Calculated properties

| Formula | Theory | Minimum distance from Ta to any other atom [Å] |
|---|---|---|
| β-TaNO | DFT (r2SCAN) | 2.012 |